First-principles data

Crystal, Space group, System, Functional, Remark, Result
ScSe2, C2/m, -, r2SCAN meta-GGA, -, density of states within about 0.4 eV of the Fermi level 0.310 states/eV per atom; highest zone-centre vibration of the computed cell 268.1 cm⁻¹
TlSbF6, R-3m, -, r2SCAN meta-GGA, -, lowest optical phonon at the zone centre (negative if imaginary) -46.22 cm⁻¹; mean electronic relative permittivity 2.368; long-wavelength refractive index (mean over directions) 1.539; birefringence (extraordinary less ordinary index) 0.022
MgLaAg2, R-3m, -, DFT (PBEsol), -, elastic constant C13 48.07 GPa; elastic constant C33 61.97 GPa; elastic constant C44 26.84 GPa; Poisson's ratio (Hill average) 0.332; longitudinal speed of sound in a polycrystal 3.623 km/s; transverse speed of sound in a polycrystal 1.819 km/s
CaAu2P4, I4/mmm, on the lattice of CaNi2P4, r2SCAN meta-GGA, -, density of states within about 0.2 eV of the Fermi level 0.476 states/eV per atom
Cs3RbPd2Te3Se, P1, -, r2SCAN meta-GGA, -, mean distance from Se to its 2 nearest neighbours 2.553 Å
LaHBrI, R3m, at 0.5 GPa, HSE06+D3, -, lattice constant a 4.138 Å; lattice constant c 22.19 Å; density 5.250 g/cm³; mean distance to the nearest neighbour 2.762 Å; shortest distance from La to its first shell of neighbours 2.389 Å; longest distance from La to its first shell of neighbours 2.389 Å
Mg2Cd2ZnS5, I-4m2, -, PET-MAD-S 1.6 (machine-learned potential), -, bulk modulus 62 GPa
vacancy-ordered double perovskite Cs2ZrBr6, Fm-3m, -, PET-OMat-S (machine-learned potential), -, volume 39.6 Å³ per atom
V5Cr, Cmmm, -, r2SCAN+rVV10, -, volume 12.8 Å³ per atom
CdBe7S5Se3, P3m1, +1.5% (0001) biaxial strain, HSE06 hybrid DFT, -, calculated band gap 3.02 eV
Ca2MgGa3, R-3m, -, HSE06 hybrid DFT, -, bulk modulus 44 GPa
half-Heusler HfRhAs, -, -, HSE06 hybrid DFT, -, highest zone-centre vibration of the computed cell 219.2 cm⁻¹
Sc6Bi2SbS3, C2/m, -1.6% axial strain in the [010] direction, MACE-MPA-0 (machine-learned potential), without LO-TO splitting, highest zone-center phonon 294 cm⁻¹
NbCo5, Cmmm, keeping the NbIr5 lattice, DFT (PBEsol), -, density of states within about 0.2 eV of the Fermi level 1.133 states/eV per atom; spin polarisation near the Fermi level -63.89 %; largest spin moment on one atom 1.690 μB
Pt6Si3Ge, C2/m, -, r2SCAN meta-GGA, -, formation energy -0.62 eV per atom
YScAl2N4, R3m, -1.6% (10-10) biaxial strain, SevenNet-0 (machine-learned potential), -, volume 10.8 Å³ per atom
InGa2SbAs4, Pmm2, on the lattice of InGa2AlAs4, r2SCAN+SOC, -, density of states within about 0.2 eV of the Fermi level 0.292 states/eV per atom
Rb2AuBr, Fm-3m, -, vdW-DF3-opt2, -, volume 34.1 Å³ per atom
ScMnFe2Co2, Imm2, -, HSE06 hybrid DFT, doubtful: it relaxed to a cell whose proportions differ from the given one's by over 8%, magnetic moment 2.08 μB per atom
ScPd2Sb, I4/mmm, -, mBEEF, doubtful: it relaxed to a cell whose proportions differ from the given one's by over 8%, calculated band gap 0.00 eV
Li2SiSe3, Cc, -, HSE06 hybrid DFT, -, calculated smallest direct gap 3.551 eV
Y5B, R-3m, -, OFR2, doubtful: it includes the strain energy of another functional's geometry, formation energy 0.02 eV per atom
Ca2BaTe3, P-3m1, -, DFT (PBEsol), -, hole mass (harmonic mean over directions) 0.326 m_e; shear modulus (Hill average) 21.78 GPa; Young's modulus (Hill average) 54.69 GPa; elastic constant C11 63.56 GPa; elastic constant C12 20.29 GPa
CaOsRuO6, P312, -, MACE-MPA-0 (machine-learned potential), -, lowest optical phonon at the zone centre (negative if imaginary) 106.2 cm⁻¹